First-principles data

1. a-Si3N4 with 4.3 NH2/nm² and 4.3 NH/nm², surface N atom (bonded to 3 Si; 3.7 Å below the adsorbate-free surface's top heavy atom) beside reacted CF3COOH (split into C2F3O2 (on Si) and H (on N)), adsorption density 0.86 nm⁻²: PBEsol ΔSCF on r²SCAN+rVV10 geometries (remark: its lab check passed, but had no case like this; one small patch, and a learned potential made the glass; the surface is metastable, as it has a lower form; other products may be lower) core-level N 1s binding energy (from the vacuum level of the adsorbate-free surface, calibrated to one measured line) 401.32 eV, core-level N 1s binding-energy shift (relative to the substrate's own line) 0.15 eV